Computed values

Calculations on Bi5Er8Pb3Te24 [Cm] with RPBE (remark: on (001)) yield an electrochemical double layer capacitance per unit area at the RPBE level of 12.3 μF/cm² and a potential of zero charge (RPBE) of 0.75 V.
With RPBE, we obtain for gamma′-Ni4N (remark: on (100)) an electrochemical double layer capacitance per unit area at the RPBE level of 19.8 μF/cm² and a potential of zero charge (RPBE) of -0.22 V.